compound	system	theory	remark	energy barrier for the surface reaction from the adsorbed initial state [eV]
reaction Mo(CH2CHCH2)Cp(CO)2* → Mo(CH2CHCH2)(CO)2* + (Cp)* on Mo(110) precovered with 1.7 CH2CHCH2 per nm²	surface cell area 1.75 nm²	optB88-vdW//rev-vdW-DF2	the same calculation in rev-vdW-DF2 missed its lab check on clean surfaces' barriers; an adsorbed state may be short-lived; a lower path may have been missed; only an estimate, as no saddle converged; DFT didn't follow the whole path	2.81
H loss from cyclo[C(CHCH$_2$)CCHCHCH]* to the surface, giving cyclo[C(CHCH$_2$)CCCHCH]* + H*, on Ru(10-15)	-	RPBE//rev-vdW-DF2	-	0.58